DFT results

[r2SCAN meta-GGA] CrAlSi [Fdd2]: resistivity times mean free path along worst axis = 32.2 ×10⁻¹⁶ Ω m², spin polarisation of current = -100 %